Computed values

Crystal	Symmetry	Method	Result
Ca2Br7Cl	P1	r²SCAN	volumetric mass density 3.582 g/cm³; average distance from each atom to its closest neighbor 2.663 angstrom; unit-cell edge length a 5.561 angstrom; b lattice parameter 7.943 angstrom; unit cell dimension c 8.001 angstrom; mean nearest-neighbour distance of Cl 2.271 angstrom
Re4ZrHf	F-43m	r²SCAN	volumetric mass density 16.29 g/cm³; average distance from each atom to its closest neighbor 2.785 angstrom; unit-cell edge length a 7.451 angstrom; avg. NN distance at the Re site (6 neighbors) 2.634 angstrom
Mg3WAs3	Cmcm	r²SCAN	volumetric mass density 5.719 g/cm³; average distance from each atom to its closest neighbor 2.572 angstrom; unit-cell edge length a 9.994 angstrom; b lattice parameter 10.73 angstrom; unit cell dimension c 5.213 angstrom; avg. NN distance at the As site (6 neighbors) 2.708 angstrom
ZrNiF6	R-3	GGA-PBEsol	volumetric mass density 3.545 g/cm³; average distance from each atom to its closest neighbor 1.984 angstrom; unit-cell edge length a 5.569 angstrom; unit cell dimension c 13.81 angstrom; avg. NN distance at the Ni site (6 neighbors) 1.980 angstrom
SnCaS3	Pnma	r²SCAN	volumetric mass density 3.783 g/cm³; average distance from each atom to its closest neighbor 2.608 angstrom; unit-cell edge length a 7.031 angstrom; b lattice parameter 9.593 angstrom; unit cell dimension c 6.637 angstrom; average distance from the S site to its first coordination shell 2.630 angstrom
SrAl2O4	P21/m	GGA-PBEsol	volumetric mass density 4.407 g/cm³; average distance from each atom to its closest neighbor 1.974 angstrom; unit-cell edge length a 5.623 angstrom; b lattice parameter 3.838 angstrom; unit cell dimension c 7.316 angstrom; angle β between the conventional lattice vectors a and c 101.1 degrees
CuAuBi3	P21/m	r²SCAN	volumetric mass density 11.47 g/cm³; average distance from each atom to its closest neighbor 2.783 angstrom; unit-cell edge length a 7.830 angstrom; b lattice parameter 4.241 angstrom; unit cell dimension c 7.840 angstrom; angle β between the conventional lattice vectors a and c 99.15 degrees
CdZn3Mg2S2Se4	P1	HSE	volumetric mass density 4.260 g/cm³; average distance from each atom to its closest neighbor 2.427 angstrom; unit-cell edge length a 6.664 angstrom; b lattice parameter 7.042 angstrom; unit cell dimension c 7.063 angstrom; average distance d_avg from Cd to the 4 nearest atoms 2.617 angstrom